First-principles data

Within PBEsol on rescaled r2SCAN geometries, the O-P pair (interstitial O and P on Mo's site) in Mo (Im-3m) (108-site supercell) (remark: not checked against measurements; the interaction reaches far, so further shells and periodic images may matter) is found to have an E$_{b}$ of the most stable configuration found (E$_{b}$ > 0 for attraction) of 0.773 eV. Within PBEsol on rescaled r2SCAN geometries, the C_i–S_Ru defect pair in Ru (#194) (96-site cell, 2.45 Å separation, no common host neighbours, C with 5 Ru neighbours) (remark: not checked against measurements; the interaction reaches far, so further shells and periodic images may matter) is found to have a binding energy (positive for attraction) of 0.484 eV.